First-principles data

L10 iron palladium, (201) slab by r2SCAN -> surface energy σ 1.92 J m-2
PrTiN2 [Pmmn], (001) surface by r2SCAN (remark: on (001), N next to Pr, H to N and Pr) -> r2SCAN activation energy for dissociation of adsorbed NH3 0.31 eV, NH3 dissociation TS energy (r2SCAN) -0.479 eV
Ta4ZnB [P4/mcc] by r2SCAN -> mass per unit volume 14.72 g/cc, energy relative to competing phases 10 meV per atom, cohesive energy of the solid 6.93 eV atom⁻¹, DOS at the Fermi level 0.49 per eV per atom
Ag1 Ga1 S1 Se1 [Cc], (110) slab by r2SCAN+rVV10 -> CBM depth below vacuum (semi-local functional) 4.52 eV, semilocal ionization energy 5.73 eV
rock-salt indium(II) selenide, neutral In vacancy (V_In) by r2SCAN -> M_tot(with vacancy) − M_tot(pristine) 0.00 μ_B
N2 W1 Zn1 [P6_3mc] by r2SCAN+rVV10 -> volume per atom 10.5 Å3/atom
AgInSiSe4 [I-4] by r2SCAN -> ΔE_f -0.53 eV atom⁻¹
Mo1 Ta2 Ti1 [F-43m], (110) slab by r2SCAN (remark: on (110), with the saddle 0.78 eV below the gas) -> r2SCAN activation energy for H2O dissociation from the gas phase 0.00 eV